Simulation summary

NbW₅Mo₂ [C2/m], neutral H in an interstitial position, pure-element reservoirs, 24-atom supercell by PET-OMat-S (machine-learned potential) => formation energy 0.46 eV
Nb2Pd9Zn [P4/mmm], neutral Zn-on-Nb antisite, 24-atom cell by HISS (remark: doubtful: the average over energy may be far from the value at the Fermi level itself, and can even change the other way) => density of states within about 0.4 eV of the Fermi level 0.243 states/eV per atom
HfZrVS₆ [R3], two-dimensional (2D) nanosheet, number of layers: 1 by r2SCAN+D3(BJ) => density of states within about 0.2 eV of the Fermi level 0.352 states/eV per atom, spin polarisation near the Fermi level 98.29 %, largest spin moment on one atom 1.165 μB
TiS₂I₂, vanadium substituting for Ti in a sheet, site fraction 1/8 by DFT (r2SCAN) => net spin moment of the cell 1 μB, largest spin moment on one atom 1.226 μB